Simulation summary

compound & space group & functional & remark & energy of mixing from TaSi2 and NbSi2 in the P6222 structure [meV/atom] \\
\hline
tantalum niobium silicide (Ta2NbSi6) & #21 & revTPSS & doubtful: it includes the strain energy of another functional's geometry & -0.844 \\
tantalum niobium silicide (TaNb2Si6) & #21 & BLYP & doubtful: it includes the strain energy of another functional's geometry & -1.167 \\